First-principles data

crystal; space group; case; theory; result
zircon-type ScAsO4; I41/amd; neutral As vacancy, 36-atom cell; WC; "computed largest energy gap near the Fermi level 1.393 eV; computed E_LUMO − E_HOMO 0.893 eV"
Li₂CaAg₂P₂ (11-20); R-3m; film thickness 10.6 Å; PBEsol; EA 4.11 eV
La₃ZnIn₂ (10-10); P-3m1; film thickness 14.1 Å; HSE06; work function φ 3.10 eV
Cu₄Cd₂Si₂TeSe₇; Cm; -; r²SCAN; volume per atom 23.5 Å3/atom